DFT results

[PBE] TiMoAl4 in P2/m, (1 0 0) face, 12.2 Å film: surface energy γ = 1.6 J m-2
[PBE] ordered ZnSe0.5Te0.5 in P3m1, (11-20) face, 6.3 Å film: surface energy γ = 0.2 J m-2